DFT results

We ran HSE06 on r2SCAN+rVV10 geometries on B3-type AlN with cation-site occupancies of 12.5% B and 12.5% Gd (cell and ions relaxed to zero stress, single Al₃₆B₆Gd₆N₄₈ SQS cell) (remark: this method missed its lab check; 4f levels left out) and found that its calculated band gap (counting any defect levels) is 3.37 eV.
We ran HSE06 on r2SCAN+rVV10 geometries on polar Pca2₁ ZrO₂ containing Mg on 6.25% of cation sites together with compensating O-site vacancies on 3.12% of O sites ((001) film, 0% biaxial strain, Zr₃₀Mg₂O₆₂ SQS cell, homogeneous polarization switching via Pbcm with O crossing the cation planes) (remark: the polar phase is strongly distorted; includes an atom's hop to another site) and found that its calculated band gap (at the transition state) is 4.94 eV.
We ran HSE06 on r2SCAN+rVV10 geometries on the ML ZrS₂/ML In₂Te₃ vdW heterostructure (In₂Te₃ in the polar α-In₂Se₃ phase) (cells: 2×2 on √3×√3, twist: 30°, polar layer: strained to match, dipole away from ZrS₂, sixfold side at the interface) (remark: not checked against measurements) and found that its calculated band gap is 0.80 eV.
We ran PBEsol on sodium and boron co-doped ZnO, hexagonal BN-like polymorph with planarity enforced, 4.17% and 4.17% of cation sites respectively (cell and ions relaxed to zero stress, single Zn₄₄Na₂B₂O₄₈ SQS cell) (remark: the same calculation in HSE06 missed its lab check) and found that its calculated band gap (counting any defect levels) is 0.91 eV.
When antipolar orthorhombic (Pbca) HfO2 with Al on 6.25% of the cation sites and V on 6.25% of the cation sites (stress-free, one quasi-random Hf28Al2V2O64 cell) is calculated with HSE06 on r2SCAN+rVV10 geometries (remark: not checked against measurements), the calculated band gap (counting any defect levels) is 3.06 eV.
When Na/In co-substituted wurtzite ZnO with cation-site fractions of 8.33% Na and 8.33% In (cell and ions relaxed to zero stress, single Zn₄₀Na₄In₄O₄₈ SQS cell) is calculated with HSE06 on r2SCAN+rVV10 geometries (remark: this method missed its lab check), the calculated band gap (counting any defect levels) is 2.04 eV.
When polar Pca2₁ Hf₀.₅Zr₀.₅O₂ containing Ca on 6.25% of cation sites together with compensating O-site vacancies on 3.12% of O sites ((111) film, +2% biaxial strain, Hf₁₅Zr₁₅Ca₂O₆₂ SQS cell, homogeneous polarization switching via Pbcm with O crossing the cation planes) is calculated with HSE06 on r2SCAN+rVV10 geometries, the calculated band gap (at the transition state) is 4.93 eV.
When few-layer WSe₂ (N = 6) with AbA BcB CaC BcB CaC AbA stacking (anion positions in capital letters, lowest atomic plane first) is calculated with optB86b-vdW (remark: not checked against measurements), the calculated band gap is 1.06 eV.
We ran HSE06 on r2SCAN+rVV10 geometries on anion-site Se-doped (2.08%) layered hexagonal ZnO, constrained flat (Zn₄₈O₄₇Se supercell, cell shape and volume relaxed to zero stress) (remark: this method missed its lab check) and found that its calculated band gap (counting any defect levels) is 2.16 eV.
We ran HSE06 on r2SCAN+rVV10 geometries on wurtzite AlN with 2.08% Ti on the cation sublattice and 2.08% C on the anion sublattice (stress-free, single Al₄₇TiCN₄₇ special quasirandom structure, collective polarization reversal through the hexagonal-BN-like intermediate) and found that its calculated band gap (at the transition state) is 3.53 eV.
When the tetragonal polymorph of HfO₂ (P42/nmc) with tin replacing 6.25% of the host cations (Hf₃₀Sn₂O₆₄ SQS supercell, one configuration, matched to the polar phase's (001) plane at 0% biaxial strain, own lowest-energy orientation) is calculated with HSE06 on r2SCAN+rVV10 geometries (remark: not checked against measurements; the tetragonal cell is distorted, and is tetragonal only on average), the calculated band gap (counting any defect levels) is 5.94 eV.
We ran PBEsol on α-In₂Se₃-type monolayer AlGaSe₃ (Se-Al-Se-Ga-Se, bottom to top) (polar form = fourfold metal below, reversed form = fourfold metal above, evaluated at the polar form's lattice) (remark: not checked against measurements) and found that its calculated band gap is 1.17 eV.
We ran HSE06 on r2SCAN+rVV10 geometries on Mg/Mo co-substituted wurtzite GaN with cation-site fractions of 6.25% Mg and 2.08% Mo (σ = 0, Ga₄₄Mg₃MoN₄₈ SQS (one configuration), lowest path found for P reversal of 48 f.u., no constraint on the path) and found that its calculated band gap (at the transition state) is 2.07 eV.
When polar orthorhombic (Pca21) ZrO2 with Nd on 6.25% of the cation sites and compensating vacancies on 1.56% of the O sites (clamped to the polar phase's (111) plane at 0% biaxial strain, in its own lowest orientation, one quasi-random Zr30Nd2O63 cell) is calculated with HSE06 on r2SCAN+rVV10 geometries (remark: not checked against measurements; 4f levels left out), the calculated band gap (counting any defect levels) is 4.82 eV.
When t-phase Hf₀.₅Zr₀.₅O₂ (space group P42/nmc) with 3.12 cation% Sr and 3.12 cation% W (cell and ions relaxed to zero stress, single Hf₁₅Zr₁₅SrWO₆₄ SQS cell) is calculated with HSE06 on r2SCAN+rVV10 geometries (remark: not checked against measurements), the calculated band gap (counting any defect levels) is 4.32 eV.
When polar Pca2₁ ZrO₂ containing Tb on 12.5% of cation sites together with compensating O-site vacancies on 3.12% of O sites (cell and ions relaxed to zero stress, single Zr₂₈Tb₄O₆₂ SQS cell) is calculated with HSE06 on r2SCAN+rVV10 geometries (remark: not checked against measurements; a more distorted form of the stress-free polar phase is lower; 4f levels left out), the calculated band gap (counting any defect levels) is 4.99 eV.